Crystal & Space group & Method & Result \\
\hline
tetragonal La$_5$S$_8$ & I$\bar{4}$ & r2SCAN+rVV10 & average QTAIM charge of La 1.90 e; average QTAIM charge of S -1.19 e \\
monoclinic Y$_4$Fe$_3$C$_5$ & C2/m & DFT (r2SCAN) & average QTAIM charge of Y 1.73 e; average QTAIM charge of Fe -0.15 e; average QTAIM charge of C -1.30 e \\
hexagonal LaCo$_3$Ga$_2$ & P6/mmm & DFT (r2SCAN) & average QTAIM charge of La 1.35 e; average QTAIM charge of Co -0.35 e; average QTAIM charge of Ga -0.14 e \\
tetragonal Sc$_2$Ir$_4$GaAl & P4/mmm & DFT (r2SCAN) & average QTAIM charge of Sc 1.60 e; average QTAIM charge of Ir -1.49 e; average QTAIM charge of Ga 0.66 e; average QTAIM charge of Al 2.10 e \\
monoclinic Pd$_3$Bi$_2$Se & C2/c & DFT (r2SCAN) & average QTAIM charge of Pd -0.23 e; average QTAIM charge of Bi 0.53 e; average QTAIM charge of Se -0.37 e \\
monoclinic BaRh(PO$_4$)$_2$ & C2/m & DFT (r2SCAN) & average QTAIM charge of Ba 1.72 e; average QTAIM charge of Rh 1.79 e; average QTAIM charge of P 3.86 e; average QTAIM charge of O -1.40 e \\
monoclinic Cs$_4$AuI$_7$ & C2/m & r2SCAN+rVV10 & average QTAIM charge of Cs 0.82 e; average QTAIM charge of Au 0.06 e; average QTAIM charge of I -0.48 e \\
monoclinic CsCu$_2$I$_2$Br & P2$_1$/m & r2SCAN+rVV10 & average QTAIM charge of Cs 0.83 e; average QTAIM charge of Cu 0.41 e; average QTAIM charge of I -0.55 e; average QTAIM charge of Br -0.54 e \\
Mo2DyCsO8 & P2/c, no. 13 & DFT (r2SCAN) & average QTAIM charge of Cs 0.92 e; average QTAIM charge of Dy 2.29 e; average QTAIM charge of Mo 2.74 e; average QTAIM charge of O -1.09 e \\
monoclinic Sc$_2$Co$_2$Si & C2/c & DFT (r2SCAN) & average QTAIM charge of Sc 1.51 e; average QTAIM charge of Co -1.14 e; average QTAIM charge of Si -0.74 e \\
tetragonal Y$_4$Mg$_3$Ag & P4/mmm & DFT (r2SCAN) & average QTAIM charge of Y 1.15 e; average QTAIM charge of Mg -0.89 e; average QTAIM charge of Ag -1.93 e \\
BaSr2F & Fd-3m & r2SCAN+rVV10 & average QTAIM charge of Ba 0.81 e; average QTAIM charge of Sr 0.08 e; average QTAIM charge of F -0.97 e \\
cubic CaGaF$_6$ & Fm$\bar{3}$m & DFT (r2SCAN) & average QTAIM charge of Ca 1.72 e; average QTAIM charge of Ga 2.23 e; average QTAIM charge of F -0.66 e \\
triclinic C$_4$H$_{20}$B$_6$N$_2$O$_{14}$ & P$\bar{1}$ & r2SCAN+rVV10 & average QTAIM charge of C 0.30 e; average QTAIM charge of H 0.39 e; average QTAIM charge of B 2.43 e; average QTAIM charge of O -1.52 e; average QTAIM charge of N -1.16 e \\
C7H8BrNO2 & P21/c & r2SCAN+rVV10 & average QTAIM charge of C 0.27 e; average QTAIM charge of H 0.32 e; average QTAIM charge of O -1.24 e; average QTAIM charge of N -1.20 e; average QTAIM charge of Br -0.72 e \\
monoclinic Cs$_3$LiCe$_2$Se$_6$ & C2/m & r2SCAN+rVV10 & average QTAIM charge of Cs 0.77 e; average QTAIM charge of Li 0.92 e; average QTAIM charge of Ce 1.86 e; average QTAIM charge of Se -1.16 e \\
monoclinic BaMnSe$_2$ & P2$_1$/c & r2SCAN+rVV10 & average QTAIM charge of Ba 1.45 e; average QTAIM charge of Mn 1.08 e; average QTAIM charge of Se -1.27 e \\
monoclinic Y$_8$Zn$_2$S & C2/m & DFT (r2SCAN) & average QTAIM charge of Y 0.77 e; average QTAIM charge of Zn -2.16 e; average QTAIM charge of S -1.76 e \\
rhombohedral MgPt$_3$B & R$\bar{3}$m & DFT (r2SCAN) & average QTAIM charge of Mg 1.63 e; average QTAIM charge of Pt -0.70 e; average QTAIM charge of B 0.48 e \\
monoclinic AgMgGe$_2$O$_6$ & C2/c & DFT (r2SCAN) & average QTAIM charge of Ag 1.07 e; average QTAIM charge of Mg 1.78 e; average QTAIM charge of Ge 2.45 e; average QTAIM charge of O -1.29 e \\
tetragonal Li$_2$PbMgO$_4$ & I$\bar{4}$m2 & DFT (r2SCAN) & average QTAIM charge of Li 0.90 e; average QTAIM charge of Pb 2.10 e; average QTAIM charge of Mg 1.75 e; average QTAIM charge of O -1.41 e \\
rhombohedral Ca$_2$LaNi$_3$Pt$_6$ & R$\bar{3}$m & DFT (r2SCAN) & average QTAIM charge of Ca 1.39 e; average QTAIM charge of La 1.68 e; average QTAIM charge of Ni 0.09 e; average QTAIM charge of Pt -0.79 e \\
tetragonal Cs$_2$(UO$_2$)$_2$(SeO$_4$)$_3$ & P$\bar{4}$2$_1$m & DFT (r2SCAN) & average QTAIM charge of Cs 0.94 e; average QTAIM charge of U 3.12 e; average QTAIM charge of Se 2.99 e; average QTAIM charge of O -1.07 e \\
tetragonal La$_2$Ni$_4$GeP$_3$ & P$\bar{4}$m2 & DFT (r2SCAN) & average QTAIM charge of La 1.55 e; average QTAIM charge of Ni -0.12 e; average QTAIM charge of Ge -0.08 e; average QTAIM charge of P -0.84 e \\
monoclinic SbNS & P2$_1$/c & r2SCAN+rVV10 & average QTAIM charge of Sb 0.84 e; average QTAIM charge of N -0.02 e; average QTAIM charge of S -0.82 e \\
W2MnFe3 & P63/mmc & DFT (r2SCAN) & average QTAIM charge of W 0.26 e; average QTAIM charge of Mn 0.23 e; average QTAIM charge of Fe -0.25 e \\
Sc3AuAl3Sn2 & P-62m & DFT (r2SCAN) & average QTAIM charge of Sc 1.47 e; average QTAIM charge of Au -3.40 e; average QTAIM charge of Al 1.12 e; average QTAIM charge of Sn -2.19 e \\
Al3LuCaO7 & P21, no. 4 & DFT (r2SCAN) & average QTAIM charge of Ca 1.64 e; average QTAIM charge of Lu 2.28 e; average QTAIM charge of Al 2.55 e; average QTAIM charge of O -1.65 e \\
monoclinic AgPtF$_5$ & C2/c & DFT (r2SCAN) & average QTAIM charge of Ag 0.89 e; average QTAIM charge of Pt 2.00 e; average QTAIM charge of F -0.58 e \\
tetragonal Y$_3$Sn$_2$ & P4/mbm & DFT (r2SCAN) & average QTAIM charge of Y 1.32 e; average QTAIM charge of Sn -1.97 e \\
Cs2K2RuO4 & C2/m & DFT (r2SCAN) & average QTAIM charge of Cs 0.81 e; average QTAIM charge of K 0.82 e; average QTAIM charge of Ru 1.40 e; average QTAIM charge of O -1.17 e \\
NiInGaO4 & Imma & r2SCAN+U & average QTAIM charge of Ni 1.32 e; average QTAIM charge of In 1.96 e; average QTAIM charge of Ga 1.93 e; average QTAIM charge of O -1.30 e \\